* ZrTiNbN₃ (space group P3m1): r²SCAN calculated band gap 0.00 eV
* TiCoGe (space group P6̄2m), -1.2% biaxial strain in the (11-20) plane: GGA-PBE (remark: doubtful) strain normal to the (11-20) plane 1.142 %